Computed values

compound, space group, system, method, remark, electron effective mass [electron masses]
ordered Sc₀.₅In₀.₅N, Pmmn, -, DFT (PBE), -, 0.94
lithium aluminum gallium oxide Li₄Al₃GaO₈, C2, -, DFT (PBEsol), -, 0.46
ordered Sn₀.₇₅Si₀.₂₅S₂, C2, -, DFT (PBE), -, 0.43
Ba1 Hf1 O6 Sn1 Sr1, P2/m, -, DFT (LDA), -, 0.36
Bi2 Sb1 Sc1 Te6, Cm, -, PBE+D3(BJ), "doubtful: differences from other cells or methods may come from unequal k-meshes, smearings or other settings", 0.18
MgCN2, C2/m, -, DFT (PBEsol), doubtful, 0.94
Cu2 S2 Se2 W1, P2, -, PBE+D3(BJ), doubtful, 0.92
Bi1 Sb1 Te3, C2/m, "atomically thin sheet, 2 layers", PBE+D3(BJ), -, 0.09
ordered Ge₀.₅Si₀.₅O₂, C2, -, DFT (PBE), -, 0.64
Mo1 Se1 Te3 W1, Pmm2, -, DFT (PBE), -, 0.58
Ba4ICl7, Pm, -, DFT (LDA), -, 0.60
Ag1 P2 S6 Sc1, P3̄1c, "atomically thin sheet, 2 layers", DFT (LDA), -, 2.31
Cd3 Se1 Te3 Zn1, R3m, -, PBE+D3(BJ), -, 0.05
ordered Hf₀.₅Zr₂.₅N₄, R3̄m, -, DFT (PBEsol), -, 0.24
O1 P2 Si2, Cmc2₁, -, DFT (PBEsol), -, 0.46
tungsten sulfide WS₂, P6₃/mmc, "atomically thin sheet, 1 layer", rev-vdW-DF2, -, 0.31